Simulation summary

antifluorite K₂OsBr₆ | DFT-PBE | density of states within about 0.4 eV of the Fermi level 0.441 states/eV per atom | spin polarisation near the Fermi level -67.68 % | largest spin moment on one atom 1.312 μB